Simulation summary

Formula  Case  Method  Remark  Result
amorphous SiO2 film surface with an areal OH density of 4.1/nm²  bis(tert-butylimido)bis(dimethylamido)molybdenum adsorbed on a full inhibitor layer of trimethoxy(propyl)silane (bound by Si(nPr)(OMe)3 + H* → SiC5H13O2* + CH4O; 2.8 per nm²), less one molecule per cell,, A = 1.45 nm², P = 10 Pa  transition-state theory on rev-vdW-DF2//r²SCAN+rVV10  not checked against measurements; one patch of a glass that a learned potential made; the slab has a lower form; with estimated vibrations  base-10 logarithm of the equilibrium fractional coverage of the intact adsorbate at 250 °C, without reactions -8.5
glassy InGaZnO4  Zn atom (bonded to 4 O; 2.85 Å from the defect) at an O vacancy (charge 0; the missing O was bonded to 2 Ga and 1 Zn; nearest metals Ga at 1.4 Å, Ga at 1.5 Å, Zn at 2.8 Å, In at 2.9 Å and In at 3.4 Å)  LAK on r²SCAN geometries  such values missed their lab check; a learned potential made the glass; includes a lasting rearrangement of the glass  zinc-67 quadrupolar coupling C_Q 16.2 MHz
CCHCHCO adsorbed on Rh(111) already carrying 6.0 O adatoms per square nanometre  1.01 nm² of surface per periodic cell  RPBE//rev-vdW-DF2  the same calculation in rev-vdW-DF2 missed its lab check on clean surfaces; the layer rearranges into a higher form than its reference, and a lower one may exist  formation energy (gas-phase references: CH4, H2O, H2) 6.63 eV; E_ads − E_ads(clean surface), positive if weaker 0.70 eV
gas-phase dissociation TaCl4(dmp) → TaCl3(dmp) + Cl  dmp: 3-dimethylaminopropyl  r²SCAN-D4//ωB97X-D3(BJ)  not checked against measurements  energy required to break the bond at T = 0 K 3.97 eV
NH2/NH-terminated amorphous Si3N4 (4.3 NH2/nm², 4.3 NH/nm²)  reaction N-H* + Ru(EtCp)(NC4H4) → N-Ru(EtCp)* + pyrrole (Ru(EtCp)(NC4H4) = (ethylcyclopentadienyl)(pyrrolyl)ruthenium), cell footprint 1.16 nm²  ωB97M-V//r²SCAN+rVV10  not checked against measurements; its edge-sharing tetrahedra may be unusually reactive; one patch of a glass that a learned potential made; the slab has a lower form  E(adsorbed products) − E(separated reactants) 0.35 eV; reaction energy including product desorption, relative to the separated reactants 1.58 eV; product desorption energy 1.23 eV
amorphous ZrO2  reaction Zr-O + NH3 → Zr-NH2 + H-O of one molecule with one Zr-O bond, at one 2.18 Å bond picked for a low product, with the attacked Zr bonded to 6 O, and the leaving O to 4 Zr at angles of 100°, 103° and 106° to the bond  r²SCAN+rVV10  barely checked against measurements; a learned potential made the glass; other bonds change too; probably about 0.2 eV too low, to judge by coupled cluster on molecules; the search is unsure in glasses with a metal; the attacked bond doesn't fully break  TS energy (relative to the isolated molecule and bare glass) 1.61 eV; ΔE‡ relative to the molecule's lowest minimum beside the bond 1.75 eV
gaseous IrMe2⁺  triplet, cation of: dimethyliridium  ωB97M-V//ωB97X-D3(BJ)  the singlet is spin-contaminated, so the true gap is probably about twice this  singlet energy relative to the triplet (without ZPE) 0.23 eV
TiCl adsorbed on Si/Ti-terminated C54-TiSi2(131) (axes a < b < c)  -  RPBE//rev-vdW-DF2  the same calculation in rev-vdW-DF2 missed its lab check  formation energy referenced to solid Ti and gas-phase HCl and H2 -2.01 eV
amorphous Ta2O5 film surface with an areal OH density of 4.7/nm²  inhibitor layer of aniline (bound by aniline + OH* → C6H6N* + H2O), cell footprint 1.27 nm²  ωB97M-V//r²SCAN+rVV10  r2SCAN+rVV10 missed its lab check on layers' densities and losses; one patch of a glass that a learned potential made; the full layer is unfavourable at 200 °C and 100 Pa; the slab has a lower form  number of molecules per unit area at saturation (until sites run out or further molecules gain over 0.5 eV less than the first) 3.9 molecules per nm²
Sb_3/m-HfO2(-111) (clean surface)  unreacted with the surface  r²SCAN+rVV10  this method missed its lab check; the heaped form may be barely stable, or a saddle  energy of the heaped or upright form less the flat-lying form 1.09 eV
SiFCH3* dissociation into CH3* and SiF* on Ru(0001)  -  optB88-vdW//rev-vdW-DF2  the same calculation in rev-vdW-DF2 missed its lab check  E_a from the adsorbed reactant 0.33 eV
(Ga, Nb) co-doped monoclinic ZrO2 (P21/c) with 6.25% Ga and 6.25% Nb on the cation sites  σ = 0, single SQS configuration, Zr28Ga2Nb2O64  LDA  -  direction-averaged clamped-strain static permittivity 20.5; ε_min^S (static, smallest principal value) 16.7; middle eigenvalue of the static dielectric tensor at fixed strain 21.5; maximum principal value of the clamped static dielectric tensor (constant strain) 23.2
MoOF4···SiH(OSiH3)3 precursor complex for gas-phase conversion to MoO(Si(OSiH3)3)F3 and HF  singlet; second reactant: a molecular model of a hydride; surface modeled: silica  PW6B95-D3(BJ)//ωB97X-D3(BJ)  not checked against measurements  298 K enthalpy referenced to the isolated reactants -59.6 kJ mol⁻¹
gaseous CHF3⁻  doublet, in loosely held pieces, anion of: trifluoromethane  ωB97X-D3(BJ)  the ion is at best metastable  zero point energy (ZPE) 0.473 eV; harmonic frequency of the softest vibrational mode 129 cm-1; maximum harmonic wavenumber ν̃_max 1764 cm-1
W solute at the Σ9 (114)[1-10] STGB in bcc Mo  substitutional at Mo site, 2.37 solute atoms/nm²  r²SCAN + Landauer transport  this method missed its lab check on pure metals' clean boundaries; the solute hardly binds there; the solute's site lies off the boundary plane; may not be converged  RA_doped − RA_clean 0.017 fΩ m²; area-normalized resistance 0.907 fΩ m²; mean electron reflection probability 52.7 %; specific Landauer conductance (per unit area) 0.5809 ×10¹⁵ S/m²
gas-phase dissociative electron attachment e⁻ + BMe2(NEt2) → BMe2 + NEt2⁻  -  r²SCAN-D4//ωB97X-D3(BJ)  not checked against measurements  thermochemical threshold at 0 K 4.25 eV
reaction RuO4* → RuO3* + O* on Al-terminated RuAl(100) precovered with 4.7 C2H5 per nm²  1.07 nm² of surface per periodic cell  harmonic transition-state theory on RPBE//rev-vdW-DF2  the layer rearranges into a higher form than its reference, and a lower one may exist; only an estimate, as no saddle converged; may be too fast, as any rise to the separated fragments isn't counted  log10 of the forward rate coefficient in s⁻¹ at 200 °C 12.2; log10 of the forward rate coefficient in s⁻¹ at 300 °C 12.3; log10 of the forward rate coefficient in s⁻¹ at 400 °C 12.4; log10 of the reactive sticking probability at 300 °C, assuming no blocking by the layer 0.0
gas-phase dissociative ionization e⁻ + GaMe(nBu) → GaMe⁺ + nBu + 2 e⁻  -  B2GP-PLYP-D3(BJ)//ωB97X-D3(BJ)  not checked against measurements  thermochemical threshold at 0 K 9.01 eV
Ne–Nb pair (neutral atoms, isolated)  lowest electronic state found, relative to the separated-atom limit  scalar-relativistic r²SCAN  not checked against measurements  energy relative to the separated atoms at R = 0.5 Å 843.5 eV; energy relative to the separated atoms at R = 0.6 Å 472.1 eV; energy relative to the separated atoms at R = 0.7 Å 268.7 eV; energy relative to the separated atoms at R = 0.8 Å 161.0 eV; energy relative to the separated atoms at R = 0.9 Å 102.0 eV; energy relative to the separated atoms at R = 1 Å 67.06 eV
Al0.67Sc0.33N (wurtzite), Y content 16.7% of cation sites  (0001) film, ε_xx = ε_yy = +3%, single SQS cell (Al24Sc16Y8N48)  r²SCAN+rVV10  this method missed its lab check  ε∞ (E ⊥ c) 5.49; ε∞ (E ∥ c) 5.82
a Si dangling bond (backed by two Si and one Ge) near the interface of HfO2/SiO2 on Si0.75Ge0.25(001) strained to Si  0.4 Å into the Si0.75Ge0.25 from interface 1, the upper (001) face of Si0.75Ge0.25 against SiO2, total charge 0, reaction: Si• + H2O → Si-OH + H  LC-ωPBE  one path at one site in one model; the released atom ends up bonded, not free; the start differs between HSE06 and r2SCAN; not checked against measurements  forward reaction barrier 1.14 eV
bare α-Al2O3(0001)  surface Al atom (bonded to 3 O, and to O of the adsorbate; 0.4 Å above the adsorbate-free surface's top heavy atom) beside reacted HCOOH (split into CHO2 (on Al) and H (on O)), coverage 0.73 per nm²  PBEsol ΔSCF on r²SCAN+rVV10 geometries  its calibration, in a metal, may not carry over; other products may be lower  Al 2p3/2 core-electron binding energy (CEBE) from the adsorbate-free substrate's vacuum level on a scale anchored to one measured line 78.02 eV
S replacing Al at the Σ9 (221) symmetric tilt boundary about [1-10] in CsCl-type NiAl  one impurity atom per 0.74 nm²  PBEsol  not checked against measurements; the cut leaves faces that lie above the crystal's plain ones  effect of solute on work of separation, per solute atom, Rice-Wang (positive = cohesion-enhancing, negative = embrittling), ground-state solute site on either fracture surface -1.90 eV
amorphous indium gallium zinc oxide with an atomic ratio of In:Ga:Zn = 3:2:1  O atom (bonded to 3 Ga at 1.80 to 1.96 Å), no defects, quench #2  LAK on r²SCAN geometries  such values missed their lab check; a learned potential made the glass  NQCC C_Q for ¹⁷O 4.27 MHz